First-principles data

Task: estimate the PBE0-D3(BJ)//ωB97X-D3(BJ) result for gaseous MoO2HCl (name: chlorohydridodioxomolybdenum) (remark: not checked against measurements).
Answer: vertical ionization energy 11.85 eV, adiabatic ionisation energy to the rearranged cation 8.74 eV, EA_vert 1.90 eV, adiabatic electron affinity (AEA) 2.46 eV and vertical detachment energy (VDE) of the anion 2.90 eV

Task: estimate the r2SCAN+rVV10 result for the reaction OH* + aniline → NHPh* + H2O (surface group's replacement) on hydroxylated α-Al2O3(0001), with 15.3 bridging OH per nm² (1.37 nm² cell).
Answer: ΔE_ZPE of the intrinsic activation barrier (adsorbed state → TS) -0.15 eV, change in the transition-state energy on including ZPE, versus separated reactants -0.13 eV and zero-point vibrational energy (ZPVE) correction to the adsorption energy of the reactant before it reacts 0.02 eV